Computed values

Compound & Symmetry & Theory & Shear modulus (Hill average) [GPa] & Young's modulus (Hill average) [GPa] & Elastic constant C11 [GPa] & Elastic constant C12 [GPa] \\
\hline
BaB$_2$GeO$_6$ & #148 & DFT (PBEsol) & 49.64 & 130.8 & 269.3 & 79.56 \\